Calculated properties

AbbA-BccB-CbbC-AccA-stacked 4-layer GaS, atomic planes listed from the bottom, A/B/C for anions and a/b/c for cations by LDA (remark: not checked against measurements) → valence band maximum relative to the vacuum above -5.802 eV, conduction band minimum relative to the vacuum above -4.192 eV
C DB with three Si nearest neighbours near the interface of SiO2/4H-SiC, polar faces, 0.8 Å into the 4H-SiC from interface 2, the C face, (000-1), of 4H-SiC against SiO2, total charge 0, reaction: C• + NH3 → C-NH2 + H by r²SCAN (remark: one path at one site in one model; only H's modes are counted; not checked against measurements) → zero-point correction to the forward barrier (with hydrogen) -0.232 eV, zero-point correction to the forward barrier (with deuterium) -0.164 eV, zero-point correction to the reverse barrier (with hydrogen) 0.063 eV, zero-point correction to the reverse barrier (with deuterium) 0.045 eV, zero-point correction to the reaction energy (with hydrogen) -0.296 eV, zero-point correction to the reaction energy (with deuterium) -0.209 eV
amorphous In-Zn oxide (In:Zn = 1:5), Zn atom (bonded to 4 O; 4.00 Å from the defect) at an O vacancy (charge +2; the missing O was bonded to 4 Zn; nearest metals Zn at 1.9 Å, Zn at 1.9 Å, Zn at 2.1 Å, Zn at 2.3 Å and Zn at 3.4 Å) by r²SCAN (remark: not checked against measurements; a learned potential made the glass; includes a lasting rearrangement of the glass; without the cell's charged background, about 0.2 eV higher per unit of positive charge; with the core hole its sign may differ) → initial-state Zn 1s binding-energy shift (relative to its element's mean in the defect-free film) 0.19 eV, initial-state Zn 1s binding-energy shift (relative to the same atom without the defect) 0.36 eV
PbTiO3 with the perovskite structure, (110) film at -2% biaxial strain, space group Pm, pseudocubic axes a ≤ b, single domain at 0 K and fixed strain by r2SCAN+rVV10 with PBEsol's Born charges and ε∞ (remark: this method missed its lab check; the cell is polar, so this may be a frozen ferroelectric's response) → permittivity between fields of ±1 MV/cm (normal to the film) 67.7, polarization induced by 1 MV/cm (normal to the film, in the stiffer sense) 4.96 μC/cm², energy density stored at 1 MV/cm (normal to the film, in the stiffer sense) 2.37 J/cm³
CuCl surface with (110) orientation, reaction Cu(dmae)* → Cu vacancy + Cu(dmae)(g) (dmae = 2-dimethylaminoethoxide) at a top Cu atom (originally bonded to 3 Cl), surface unit cell of 1.60 nm² by rev-vdW-DF2//r2SCAN+rVV10 (remark: not checked against measurements; the whole slab distorted, so it may not be the real surface) → desorption energy of the etch product 3.10 eV
amorphous InGaO_x (In/Ga = 1/2), O atom (bonded to 2 In and 2 Ga; 3.16 Å from the defect) at interstitial H (charge -1; as a hydroxyl; nearest metals Ga at 2.4 Å, Ga at 2.5 Å, Ga at 2.5 Å, In at 2.9 Å and Ga at 3.2 Å) by r²SCAN (remark: not checked against measurements; a learned potential made the glass; metals trap two of the electrons, and in HSE06 such forms are almost never as stable as charge +1; without the cell's charged background, about 0.2 eV higher per unit of positive charge; with the core hole its sign may differ) → initial-state O 1s binding-energy shift (relative to its element's mean in the defect-free film) 0.04 eV, initial-state O 1s binding-energy shift (relative to the same atom without the defect) -0.29 eV
3C-SiC (F-43m), vacancy of Si next to interstitial H, 3C polytype, charge -1, C3v symmetry by HSE06 at r2SCAN's lattice → bond length H-C (at the defect) 1.097 Å
V_N–2H complex near the interface of Si3N4 on the polar Al0.25Ga0.75N faces, in the Al0.25Ga0.75N layer, 1.4 Å from its metal-polar (0001) boundary with Si3N4 (interface 1) by HSE06 (remark: one site in one model; its depth differs with its charge; this method missed its lab check) → transition level above valence band of Al0.25Ga0.75N (+1/-1) 3.54 eV
interstitial Si in the W(100) subsurface, most stable subsurface site at depths of 2.15 to 4.3 Å, 1.2 Si per nm² by rev-vdW-DF2 (remark: metastable, as a structure with a displaced host atom lies over 1 eV lower) → vibrational frequency of Si in the fixed host (lowest of three modes) 415 cm⁻¹, vibrational frequency of Si in the fixed host (middle of three modes) 425 cm⁻¹, vibrational frequency of Si in the fixed host (highest of three modes) 676 cm⁻¹
Si3N4 on polar GaN surfaces, N atom (bonded to 3 Si at 1.71 to 1.80 Å; 0.0 Å from the defect's centre; 3.2 Å into the amorphous Si3N4 from the interface at the Ga face (0001) of GaN) at an N dangling bond (backed by two Si) (charge -1; 3.2 Å into the amorphous Si3N4 from the interface at the Ga face (0001) of GaN) in a stack by HSE06 ΔSCF (remark: atoms' shifts narrowly missed their lab check; one small model of the interface; the defect has rebonded away from its first site; includes this model's interface dipole) → core-level N 1s binding-energy shift (relative to the mean line inside the GaN without the defect) -0.70 eV
As_2O≡Ga• centre near the interface of Al2O3 on Ga-terminated GaAs(001), 0.8 Å into the GaAs from interface 1, the upper cation-terminated (001) face of GaAs against Al2O3, total charge 0, reaction: among the atoms of Ga-H + H′2, a step that breaks Al-H and H-H and forms Ga-H and H-H by HISS (remark: one path at one site in one model; the start was held apart, and is no minimum; not checked against measurements) → reaction energy (final less initial state) -1.03 eV
orthorhombic silicon carbodiimide nitride (Si2CN4) (No. 41), Sn-on-C substitution, Δμ_Sn = 0 eV, Δμ_C = 0 eV, relative to the elemental phases by r2SCAN with HSE06 band edges (remark: the host itself is unstable; the chemical potentials are unsure; not converged with the cell's size; an unsure finite-size correction; not checked against measurements) → formation energy with Fermi level at valence band top (charge +3) 3.18 eV
β-Ga2O3 (C2/m) with Se on 4.17% of the Ga sites (1.6×10²¹ cm⁻³), periodic array of neutral dopants, site beside 4 O, at the undoped r2SCAN lattice, site symmetry m, no spin-orbit coupling by r²SCAN (remark: not checked against measurements; another form is close in energy, and other methods may prefer it) → computed mean energy of the minority-spin Se p level in the gap (above the valence band edge) 3.12 eV, computed bottom of the minority-spin Se p level in the gap (above the valence band edge) 3.07 eV, computed top of the minority-spin Se p level in the gap (above the valence band edge) 3.15 eV, filling of the minority-spin Se p level in the gap 0.0 %, share on Se of the minority-spin Se p level in the gap 53 %
diamond cubic Si (Fd-3m), interstitial Ru, neutral, 2 unpaired electrons, 1e20 defects/cm³ by HSE06 (partly with r2SCAN force constants) + T-matrix and Boltzmann transport (remark: the same calculation in r2SCAN missed its lab check; leaves out scattering by the defect's spin or reorientation; from a small supercell, whose images affect the defect strongly) → mean phonon-defect scattering rate from the force-constant change alone (1 THz) 0.0072 ns⁻¹, mean phonon-defect scattering rate from the force-constant change alone (1.5 THz) 0.038 ns⁻¹, mean phonon-defect scattering rate from the force-constant change alone (2 THz) 0.15 ns⁻¹, mean phonon-defect scattering rate from the force-constant change alone (3 THz) 3.1 ns⁻¹, mean phonon-defect scattering rate from the force-constant change alone (4 THz) 35 ns⁻¹, mean phonon-defect scattering rate from the force-constant change alone (6 THz) 48 ns⁻¹
amorphous GaZnO_x (Ga/Zn = 1/2), Ga atom (neighbours O at 1.80, 1.83, 1.88 and 1.93 Å; nearest metal Zn at 2.85 Å; 6.35 Å from the defect) at an O vacancy holding one H (charge 0; as H on metal; the missing O was bonded to 1 Ga and 3 Zn; nearest metals Ga at 1.7 Å, Zn at 2.0 Å, Zn at 2.8 Å, Zn at 3.1 Å and Ga at 3.5 Å) by r²SCAN (remark: a learned potential made the glass; the structure isn't a minimum in HSE06; it may ionize in a larger cell; this form is never the stable one in HSE06) → net s spin on the atom (in its PAW sphere) 0.004 electrons, net p spin on the atom (in its PAW sphere) 0.000 electrons, net d spin on the atom (in its PAW sphere) 0.001 electrons
the reaction SiF2N(CH3)2* → SiFN(CH3)2* + F* on Ni/Si-terminated NiSi(010) (axes b < a < c) by r2SCAN+rVV10//rev-vdW-DF2 (remark: the same calculation in rev-vdW-DF2 missed its lab check) → activation barrier from the adsorbed reactant 0.51 eV
decomposition of the HCl adsorbate to Cl and H adatoms on nickel (111) by harmonic transition-state theory on rev-vdW-DF2 (remark: this method missed its lab check on barriers; the path may rise further; only an estimate, as no saddle converged) → log10 of the forward rate constant in s⁻¹ (200 °C) 12.3, log10 of the forward rate constant in s⁻¹ (300 °C) 12.5, log10 of the forward rate constant in s⁻¹ (400 °C) 12.6, log10 of the backward rate constant in s⁻¹ (300 °C, per site at unit coverages) -0.1, log10 of the reaction probability per collision from the gas (300 °C) -0.1
clean β-Si3N4(10-10) surface, C atom (in C5H7O2; bonded to 3 H and C; one of 2 alike) of reacted acetylacetone (enol) (split into C5H7O2 (on Si) and H (on N)), adsorption density 0.76 nm⁻² by r2SCAN on r2SCAN+rVV10 geometries (remark: other products may be lower) → Bader charge of C (ground state) -0.01 e, range of the initial-state C 1s shifts over the like atoms (highest less lowest) 0.24 eV
AlN(0001), with OH on three in four of the top Al atoms and H2O on the rest, surface O atom (bonded to 2 H; accepting an H bond from O, donating 2 H bonds to O; 1.5 Å above the adsorbate-free surface's top heavy atom) beside reacted acetic acid (split into C2H3O2 (on Al) and H (on O)), coverage 1.00 per nm² by PBEsol ΔSCF on r2SCAN+rVV10 geometries (remark: its lab check passed, but had no case like this; the slab has an unscreened polarization field; the surface is metastable, as it has a lower form; the slab's own field lowers the top's lines by roughly 0.55 eV against the substrate's; other products may be lower) → core-level O 1s binding energy (from the vacuum level of the adsorbate-free surface, calibrated to one measured line) 537.42 eV
trigonal ditantalum carbide (Ta2C) (No. 164), interstitial Pt atom by optB86b-vdW on r2SCAN geometries (remark: not checked against measurements) → solution energy (against bulk Pt) 4.99 eV
wurtzite GaN (0001) slab model (space group P63mc, 10 cation layers, no substrate), (2×2) surface cell, 1 N³⁻ per 35 Å² transferred from the negative to the positive polar face by PBEsol on r2SCAN+rVV10 geometries (remark: not checked against measurements; unsure, as the film's gap is nearly or fully closed in r2SCAN+rVV10) → surface energy (mean of both faces) 2.65 J/m², energy relative to the bulk wurtzite (P63mc) phase 290.9 meV per cation, energy change from the bare film (per pair of charges put on the faces, negative if favorable) -2.137 eV, vacuum level at the polarization's positive face minus that at its negative face -1.19 eV
reaction SiHCl3* → SiHCl2* + Cl* on Ni-terminated δ-Ni2Si(100) (axes b < a < c) precovered with 5.7 Cl per nm², 1.05 nm² surface supercell by harmonic transition-state theory on r2SCAN+rVV10//rev-vdW-DF2 (remark: the same calculation in rev-vdW-DF2 missed its lab check on clean surfaces' barriers; the layer rearranges into a higher form than its reference, and a lower one may exist; the barrier may be too high, as the path starts above the reactants' lowest state) → log10 of the backward rate constant in s⁻¹ (300 °C, per site at unit coverages) -0.2
V2N (P-31m), Zr migration by the vacancy mechanism, on V's site, paired with a vacancy of V by r²SCAN → Bader charge of Zr (at the transition state) 1.43 e, magnetic moment of Zr (at the transition state) 0.01 μB, relaxation volume (at the transition state) 5.3 Å³, shortest Zr-N distance (at the transition state) 2.10 Å
Si(CH3)(NH2)2-NHSiH3 + NH4⁺/F⁻ (aqueous Si–N cleavage, SiCN cluster model), 3 more waters included explicitly, 1 mol dm⁻³ etchant with its components already associated, proceeds associatively by PBE0-D3(BJ)/SMD//B3LYP-D4 (remark: this method missed its lab check; in ωB97M-V/SMD it lies below a neighboring minimum, so is no barrier from that side) → Gibbs energy of the second transition state relative to the separated reactants (2 H transfers, 25 °C) 45.2 kJ/mol